formula, symmetry, case, functional, energy relative to the zinc blende structure [meV/atom]
8H-SiC, P63mc, started as P63mc (form 1), DFT-PBEsol, -0.78
wurtzite boron phosphide, -, -, GFN1-xTB (tight binding), 18.72
wurtzite zinc selenide, -, -, PET-OMat-S (machine-learned potential), 2.05
rock-salt indium antimonide, -, -, PET-OMAD-S (machine-learned potential), 81.43